monoclinic hafnium oxide (space group P2₁/c), Nb-Sr pair (Nb_{Hf}–Sr_{Hf}), charge 0, spin 1/2, about C1 symmetry, nucleus: Sr with 7 O at 2.33 to 2.47 Å, part of the defect, 2.37 Å from the atom with the most spin / DD-PBE0 on HSE06 geometries (remark: this charge is never the stable one; the sign means little, as η is near 1) / C_Q(⁸⁷Sr): 67.5 MHz